Calculations on Rh7Co in Fm-3m with PET-OMat-S (machine-learned potential) (remark: not the ground state) yield a ΔH_f of 0.0 eV per atom.